NH2/NH-terminated β-Si3N4(0001) (6.0 NH2/nm², 6.0 NH/nm²), etch step (*N)2(*NH)Hf(NH2) + HF(g) + H2O(g) → (*N)2(*NH)HfF + H2O(g) + NH3(g) (HF replacing NH2, with H2O as the proton's relay; Hf in place of the reacting Si atom; the site also has a dative bond to *NH), 1.50 nm² cell; HSE06-D3(BJ)//r²SCAN+rVV10 with a ωB97M-V cluster correction (remark: not checked against measurements); reaction energy from separated reactants to separated products -1.33 eV; reaction energy before product desorption (relative to isolated reactants) -2.22 eV; energy required to desorb both gaseous products 0.89 eV
clean GaSb(110), etch step (*Sb)2(*SbH)GaBr → the surface without it + GaBr(g) (GaBr leaving; once the site has reacted with 1 HBr), 1.58 nm² cell; r²SCAN+rVV10 (remark: not checked against measurements); ΔEr for forming the separated products 2.22 eV; product desorption energy 1.14 eV